Simulation summary

Within HISS, a Si dangling bond (backed by three N) with Sb in place of the Si near the interface of Si3N4 on the polar faces of GaN (1.0 Å into the amorphous Si3N4 from interface 2, the N face, (000-1), of GaN against Si3N4) (remark: one site in one model; one charge is only metastable; the glass itself may hold the carrier; the same calculation in HSE06 missed its lab check) is found to have an energy of the 0/-1 transition level relative to the valence-band edge of GaN of 4.72 eV, an energy of the 0/-2 transition level relative to the valence-band edge of GaN of 4.65 eV and an energy of the -1/-2 transition level relative to the valence-band edge of GaN of 4.58 eV.
Within r²SCAN, an H interstitial near the Al2SiO5/GaN(0001) interface (Al2SiO5 on N-face GaN(000-1), interface 2, 0.3 Å deep in the GaN, 1 N neighbours for q = +1, 1 Si for q = -1) (remark: one site in one model; one charge is only metastable; the H stays a proton, with its electrons on the stack's own atoms; the same calculation in HSE06 missed its lab check) is found to have an energy of the +1/0 transition level relative to the valence-band edge of GaN of 3.13 eV.
Within TASK, an N vacancy plus F close to the interface between Al2O3 and the (0001) face of GaN (Ga-face GaN(0001)/Al2O3, interface no. 1, 4.1 Å on the GaN side) (remark: one site in one model; the same calculation in HSE06 missed its lab check) is found to have an energy of the +2/0 transition level relative to the valence-band edge of GaN of 2.34 eV.
C on N's site with added H near the interface of pseudomorphic Al0.25Ga0.75N on GaN(0001) (Ga-face GaN(0001)/Al0.25Ga0.75N, interface no. 1, 4.2 Å on the GaN side) was studied in HISS (remark: one site in one model; one charge is only metastable; the passivant doesn't stay bonded at the defect; the same calculation in HSE06 missed its lab check), where its energy of the +1/0 transition level relative to the valence-band edge of GaN equals -0.04 eV.
an N vacancy plus O close to the interface between SiO2 and the (1-100) face of GaN (at a depth of 0.5 Å in the GaN from interface 1) was studied in r²SCAN (remark: one site in one model; one charge is only metastable; the same calculation in HSE06 missed its lab check), where its energy of the +1/0 transition level relative to the valence-band edge of GaN equals 2.54 eV.